Compound  System  Method  Remark  Calculated bandgap shift upon doping, measured between the host-like band edges [eV]
SiGe (F-43m) with Sb replacing 3.7% of the Ge atoms (8.7×10²⁰ cm⁻³)  periodically doped ordered alloy, neutral impurities, r2SCAN cell parameters from before doping, excluding SOC  HSE06 on r2SCAN geometries  this method missed its lab check  -0.039
Al-doped In<sub>2</sub>O<sub>3</sub> (Ia-3, 4.8×10²⁰ cm⁻³, 1.56% of In sites substituted)  charge-neutral periodic doping, site bonded to 6 oxygen atoms, cell fixed to the undoped r2SCAN lattice, dopant site symmetry -3, no spin-orbit interaction  TASK on r2SCAN geometries  the same calculation in HSE06 missed its lab check; another form is close in energy, and other methods may prefer it  0.000
β-Ga2O3 (C2/m) with Y on 4.17% of the Ga sites (1.6×10²¹ cm⁻³)  periodic array of neutral dopants, site beside 6 O, at the undoped r2SCAN lattice, site symmetry m, no spin-orbit coupling  r²SCAN  the same calculation in HSE06 missed its lab check  0.167
In<sub>2</sub>O<sub>3</sub>:Lu (Ia-3, 6.25% of In sites, [Lu] = 1.9×10²¹ cm⁻³)  charge-neutral periodic doping, site bonded to 6 oxygen atoms, cell fixed to the undoped r2SCAN lattice, dopant site symmetry 2, no spin-orbit interaction  HSE06 on r2SCAN geometries  this method missed its lab check; another form is close in energy, and other methods may prefer it  0.194